r2SCAN-D4//PBE0-D3(BJ) run on the gas-phase reaction GeCl2(C2H4) → GeCl2 + C2H4 (remark: not checked against measurements; a ligand is only loosely held) finished: reaction enthalpy for bond cleavage at 298 K = 27.8 kJ/mol
ωB97M(2)//PBE0-D3(BJ) run on gas-phase reaction NbCl4(NEt2) → NbCl4 + NEt2 (remark: not checked against measurements) finished: reaction enthalpy for bond cleavage at 298 K = 260.2 kJ/mol
PBE0-D3(BJ) run on gas-phase reaction SiMe3(CF3) → SiMe2(CF3) + Me finished: reaction enthalpy for bond cleavage at 298 K = 378.7 kJ/mol, entropy of reaction, ΔS_rxn (T = 298 K, P = 1 bar) = 173 J/(mol K)
PBE0-D3(BJ) run on gas-phase reaction WF5Br → WF5 + Br finished: reaction enthalpy for bond cleavage at 298 K = 252.2 kJ/mol, entropy of reaction, ΔS_rxn (T = 298 K, P = 1 bar) = 159 J/(mol K)
r2SCAN-D4//PBE0-D3(BJ) run on gas-phase reaction RhCp(CO)2 → Rh(CO)2 + Cp (remark: not checked against measurements) finished: reaction enthalpy for bond cleavage at 298 K = 364.7 kJ/mol
ωB97M(2)//PBE0-D3(BJ) run on gas-phase reaction CoCp(CO)(OH2) → CoCp(CO) + H2O (remark: this method missed its lab check; a ground state's spin is unsure) finished: reaction enthalpy for bond cleavage at 298 K = 23.5 kJ/mol
ωB97M-V//PBE0-D3(BJ) run on gas-phase reaction CoCp(chd) → Co(chd) + Cp, chd: 1,3-cyclohexadiene (remark: not checked against measurements; unsure, as CCSD(T) disagrees; a ground state's spin is unsure) finished: reaction enthalpy for bond cleavage at 298 K = 412.9 kJ/mol, ΔrG (298 K, 1 bar) = 348 kJ/mol, ΔrG (500 K, 1 bar) = 303 kJ/mol, ΔrG (700 K, 1 bar) = 259 kJ/mol
ωB97M-V//PBE0-D3(BJ) run on gas-phase reaction Se(iBu)2 → Se(iBu) + iBu finished: reaction enthalpy for bond cleavage at 298 K = 266.2 kJ/mol, ΔrG (298 K, 1 bar) = 206 kJ/mol, ΔrG (500 K, 1 bar) = 163 kJ/mol, ΔrG (700 K, 1 bar) = 119 kJ/mol
ωB97M-V//PBE0-D3(BJ) run on gas-phase reaction NbO(NH2)3 → NbO(NH2)2 + NH2 (remark: not checked against measurements) finished: reaction enthalpy for bond cleavage at 298 K = 391.5 kJ/mol, ΔrG (298 K, 1 bar) = 345 kJ/mol, ΔrG (500 K, 1 bar) = 314 kJ/mol, ΔrG (700 K, 1 bar) = 284 kJ/mol
ωB97M-V//PBE0-D3(BJ) run on gas-phase reaction Rh(EtCp)(cod) → Rh(cod) + EtCp, cod: 1,5-cyclooctadiene (remark: not checked against measurements; unsure, as CCSD(T) disagrees) finished: reaction enthalpy for bond cleavage at 298 K = 385.7 kJ/mol, ΔrG (298 K, 1 bar) = 320 kJ/mol, ΔrG (500 K, 1 bar) = 274 kJ/mol, ΔrG (700 K, 1 bar) = 228 kJ/mol
r2SCAN-D4//PBE0-D3(BJ) run on gas-phase reaction Al(NCO)3 → Al(NCO)2 + NCO (remark: not checked against measurements) finished: reaction enthalpy for bond cleavage at 298 K = 495.2 kJ/mol
CCSD(T)//PBE0-D3(BJ) run on gas-phase reaction PdBr2 → PdBr + Br (remark: not checked against measurements; a ground state's spin is unsure) finished: reaction enthalpy for bond cleavage at 298 K = 190.7 kJ/mol
CCSD(T)//PBE0-D3(BJ) run on gas-phase reaction RhCp(cod) → Rh(cod) + Cp, cod: 1,5-cyclooctadiene (remark: not checked against measurements) finished: reaction enthalpy for bond cleavage at 298 K = 416.5 kJ/mol
CCSD(T)//PBE0-D3(BJ) run on the gas-phase reaction Ca(acnac)2 → Ca(acnac) + acnac, acnac: 4-methylamino-3-penten-2-onato (remark: not checked against measurements) finished: reaction enthalpy for bond cleavage at 298 K = 470.7 kJ/mol
r2SCAN-D4//PBE0-D3(BJ) run on gas-phase reaction WF6(NCMe) → WF6 + MeCN, NCMe: acetonitrile (remark: this method missed its lab check; a ligand is only loosely held) finished: reaction enthalpy for bond cleavage at 298 K = 4.7 kJ/mol
PBE0-D3(BJ) run on gas-phase reaction AsBr2 → AsBr + Br finished: reaction enthalpy for bond cleavage at 298 K = 258.4 kJ/mol, entropy of reaction, ΔS_rxn (T = 298 K, P = 1 bar) = 112 J/(mol K)
PBE0-D3(BJ) run on gas-phase reaction TiCp(OMe)3 → TiCp(OMe)2 + OMe (remark: not checked against measurements) finished: reaction enthalpy for bond cleavage at 298 K = 326.1 kJ/mol, entropy of reaction, ΔS_rxn (T = 298 K, P = 1 bar) = 173 J/(mol K)
CCSD(T)//PBE0-D3(BJ) run on gas-phase reaction Si(OMe)3(OSiMe3) → Si(OMe)3 + OSiMe3 (remark: not checked against measurements) finished: reaction enthalpy for bond cleavage at 298 K = 609.1 kJ/mol
CCSD(T)//PBE0-D3(BJ) run on gas-phase reaction ReCp(CO)2(SMe2) → ReCp(CO)2 + Me2S (remark: not checked against measurements) finished: reaction enthalpy for bond cleavage at 298 K = 207.2 kJ/mol
r2SCAN-D4//PBE0-D3(BJ) run on the gas-phase reaction Zr(NMe2)(OiPr)3 → Zr(NMe2)(OiPr)2 + OiPr (remark: not checked against measurements) finished: reaction enthalpy for bond cleavage at 298 K = 454.7 kJ/mol
r2SCAN-D4//PBE0-D3(BJ) run on gas-phase reaction VF4 → VF3 + F finished: reaction enthalpy for bond cleavage at 298 K = 489.7 kJ/mol
PBE0-D3(BJ) run on gas-phase reaction ZrMeCl3 → ZrCl3 + Me (remark: not checked against measurements) finished: reaction enthalpy for bond cleavage at 298 K = 289.0 kJ/mol, entropy of reaction, ΔS_rxn (T = 298 K, P = 1 bar) = 148 J/(mol K)
r2SCAN-D4//PBE0-D3(BJ) run on the gas-phase reaction Si(NMe2)3(OH) → Si(NMe2)3 + OH (remark: not checked against measurements) finished: reaction enthalpy for bond cleavage at 298 K = 531.1 kJ/mol
r2SCAN-D4//PBE0-D3(BJ) run on gas-phase reaction CoCl2(OH2) → CoCl2 + H2O (remark: this method missed its lab check) finished: reaction enthalpy for bond cleavage at 298 K = 63.5 kJ/mol
ωB97M-V//PBE0-D3(BJ) run on gas-phase reaction Si(nBu)Cl3 → SiCl3 + nBu finished: reaction enthalpy for bond cleavage at 298 K = 388.2 kJ/mol, ΔrG (298 K, 1 bar) = 329 kJ/mol, ΔrG (500 K, 1 bar) = 287 kJ/mol, ΔrG (700 K, 1 bar) = 244 kJ/mol
ωB97M(2)//PBE0-D3(BJ) run on gas-phase reaction Ru(acac)3 → Ru(acac)2 + acac, acac: acetylacetonato (remark: not checked against measurements) finished: reaction enthalpy for bond cleavage at 298 K = 340.5 kJ/mol
ωB97M(2)//PBE0-D3(BJ) run on gas-phase reaction TiCl2(OH)2 → TiCl(OH)2 + Cl finished: reaction enthalpy for bond cleavage at 298 K = 392.3 kJ/mol
CCSD(T)//PBE0-D3(BJ) run on gas-phase reaction TiCl → Ti + Cl (remark: a ground state's spin is unsure) finished: reaction enthalpy for bond cleavage at 298 K = 407.5 kJ/mol
ωB97M(2)//PBE0-D3(BJ) run on gas-phase reaction BiH2 → BiH + H (remark: not checked against measurements; spin-orbit coupling is treated only roughly) finished: reaction enthalpy for bond cleavage at 298 K = 204.0 kJ/mol
ωB97M-V//PBE0-D3(BJ) run on gas-phase reaction Cr(CO)5(N2) → Cr(CO)5 + N2 (remark: this method missed its lab check) finished: reaction enthalpy for bond cleavage at 298 K = 78.9 kJ/mol, ΔrG (298 K, 1 bar) = 35 kJ/mol, ΔrG (500 K, 1 bar) = 4 kJ/mol, ΔrG (700 K, 1 bar) = -27 kJ/mol
CCSD(T)//PBE0-D3(BJ) run on gas-phase reaction InCl2(OH) → InCl2 + OH (remark: not checked against measurements) finished: reaction enthalpy for bond cleavage at 298 K = 344.1 kJ/mol
r2SCAN-D4//PBE0-D3(BJ) run on gas-phase reaction SiMe3(CH2SiMe3) → SiMe3 + CH2SiMe3 finished: reaction enthalpy for bond cleavage at 298 K = 353.2 kJ/mol